How well do first-principles methods describe PdO2 (P42/mnm)?

### Lattice constant a
| source | value | notes |
|---|---|---|
| PBE | 4.569 Å | calculated |
| PBEsol | 4.51 Å | calculated |
| lab | 4.483 Å | rutile |

### Density
| source | value | notes |
|---|---|---|
| HSE06 | 7.39 g/cm³ | calculated |
| PBEsol | 7.14 g/cm³ | calculated |
| r2SCAN | 7.16 g/cm³ | calculated |
| PBE | 6.905 g/cm³ | calculated |
| lab | 7.44 g/cm³ | rutile, powder, pycnometric |

### Lattice constant c
| source | value | notes |
|---|---|---|
| PBEsol | 3.165 Å | calculated |
| PBE | 3.189 Å | calculated |
| lab | 3.101 Å | rutile |